Calculated properties

Within r2SCAN, As on B's site in cubic BAs in F-43m (charge +2) (remark: such values missed their lab check, which had only other elements) is found to have an initial-state E_B(defective) − E_B(pristine) for B 1s, averaged over 9 atoms 3.4 Å from the defect center of 0.87 eV and an initial-state E_B(defective) − E_B(pristine) for B 1s, averaged over 2 atoms 3.5 Å from the defect center of 0.88 eV.

The vacancy-vacancy pair (V_N–V_B) in zinc-blende boron nitride (in the q = -2 charge state) was studied in r2SCAN (remark: such values missed their lab check, which had only other elements), where its initial-state E_B(defective) − E_B(pristine) for B 1s, averaged over 3 atoms 2.0 Å from the defect center equals -0.73 eV, its initial-state E_B(defective) − E_B(pristine) for B 1s, averaged over 6 atoms 2.6 Å from the defect center equals -1.76 eV and its initial-state E_B(defective) − E_B(pristine) for B 1s, averaged over 3 atoms 3.2 Å from the defect center equals -1.81 eV.